Calculated properties

| Formula | System | Functional | Remark | Result |
|---|---|---|---|---|
| bare (111)-oriented copper surface | ordered monolayer of the thiol C11H25NS (R-SH → RS* + ½ H2, R = 11-aminoundecyl), packing density 3.64 molecules/nm², 1 per supercell | rev-vdW-DF2 | without the metal adatoms that real thiolates bind | tail gauche bond count 0 per cell; mean count of surface attachment bonds 2 per molecule; average adsorbate–substrate bond length d(S–Cu) 2.28 Å |
| bare (110)-oriented tungsten surface | ordered monolayer of the thiol C10H5F17S (R-SH → RS* + ½ H2, R = 1H,1H,2H,2H-perfluorodecyl), packing density 2.83 molecules/nm², 1 per supercell | rev-vdW-DF2 | - | tail gauche bond count 0 per cell; mean count of surface attachment bonds 3 per molecule; average adsorbate–substrate bond length d(S–W) 2.44 Å |
| hydroxylated (0001) surface of α-Al2O3 with a bridging OH coverage of 15.3 per nm² | ordered monolayer of the aminosilane C12H29NSi (O-H* + R-SiMe2(NMe2) → O-SiMe2R* + HNMe2, R = octyl), packing density 2.04 molecules/nm², 2 per supercell | rev-vdW-DF2 | - | tail gauche bond count 0 per cell; mean count of surface attachment bonds 1 per molecule; average adsorbate–substrate bond length d(Si–O) 1.69 Å |
| bare monoclinic HfO2(-111) | ordered monolayer of the alcohol C4H10O (R-OH → RO* + H*, R = butyl, H* on a surface anion), 2.29 molecules per nm², 1 per cell | rev-vdW-DF2 | - | tail gauche bond count 0 per cell; mean count of surface attachment bonds 1 per molecule; O–Hf adsorption bond length (O of the molecule, Hf of the surface) 2.02 Å |
| bare monoclinic WO3(001) | ordered monolayer of the phosphonic acid C18H39O3P (R-PO(OH)2 → RPO3H* + H*, R = octadecyl, H* on a surface anion), 3.69 molecules per nm², 2 per cell | rev-vdW-DF2 | protons moved, so the layer isn't quite the equation's product | tail gauche bond count 0 per cell; mean count of surface attachment bonds 1 per molecule; average adsorbate–substrate bond length d(O–W) 2.17 Å |
| bare (111)-oriented silver surface | ordered monolayer of the thiol C8H18S (R-SH → RS* + ½ H2, R = octyl), packing density 3.97 molecules/nm², 2 per supercell | rev-vdW-DF2 | without the metal adatoms that real thiolates bind | tail gauche bond count 0 per cell; mean count of surface attachment bonds 2.5 per molecule; average adsorbate–substrate bond length d(S–Ag) 2.58 Å |
| OH/NH-terminated β-Si3N4(0001) (6.0 and 6.0 nm⁻², respectively) | ordered monolayer of the aminosilane C16H37NSi (O-H* + R-SiMe2(NMe2) → O-SiMe2R* + HNMe2, R = dodecyl), packing density 2 molecules/nm², 1 per supercell | rev-vdW-DF2 | - | tail gauche bond count 0 per cell; mean count of surface attachment bonds 1 per molecule; Si–O adsorption bond length (Si of the molecule, O of the surface) 1.69 Å |
| bare (110)-oriented molybdenum surface | ordered monolayer of the alkyne C10H18 (R-C≡CH → RCC* + ½ H2, R = octyl), packing density 4.77 molecules/nm², 1 per supercell | rev-vdW-DF2 | - | tail gauche bond count 0 per cell; mean count of surface attachment bonds 6 per molecule; average adsorbate–substrate bond length d(C–Mo) 2.22 Å |
| TiO2(101) (anatase, clean surface) | ordered monolayer of the phosphonic acid C11H25O4P (R-PO(OH)2 → RPO3H* + H*, R = 11-hydroxyundecyl, H* on a surface anion), packing density 5.17 molecules/nm², 2 per supercell | rev-vdW-DF2 | protons moved, so the layer isn't quite the equation's product | tail gauche bond count 0 per cell; mean count of surface attachment bonds 1 per molecule; average adsorbate–substrate bond length d(O–Ti) 2.06 Å |
| H/Si(111) (1 ML, on-top sites) | ordered monolayer of the alkyne C14H26 (Si-H* + R-C≡CH → Si-CH=CHR*, R = dodecyl), packing density 3.91 molecules/nm², 2 per supercell | rev-vdW-DF2 | - | tail gauche bond count 0 per cell; mean count of surface attachment bonds 1 per molecule; average adsorbate–substrate bond length d(C–Si) 1.87 Å |
| bare (111)-oriented platinum surface | ordered monolayer of the thiol C18H38S (R-SH → RS* + ½ H2, R = octadecyl), packing density 5 molecules/nm², 1 per supercell | rev-vdW-DF2 | - | tail gauche bond count 0 per cell; mean count of surface attachment bonds 3 per molecule; average adsorbate–substrate bond length d(S–Pt) 2.51 Å |
| bare (0001)-oriented cobalt surface | ordered monolayer of the alkyne C10H18 (R-C≡CH → RCC* + ½ H2, R = octyl), packing density 3.81 molecules/nm², 1 per supercell | rev-vdW-DF2 | - | tail gauche bond count 0 per cell; mean count of surface attachment bonds 6 per molecule; average adsorbate–substrate bond length d(C–Co) 2.00 Å |